Computed values

[HSE06] PbGePo2 (#160): theoretical band gap Eg = 0.5 eV
[r²SCAN] LaMg3As3 (R3m): ρ = 4.37 g cm⁻³, ΔE vs. competing phases = 32 meV/atom, cohesive energy (E_coh) = 3.59 eV per atom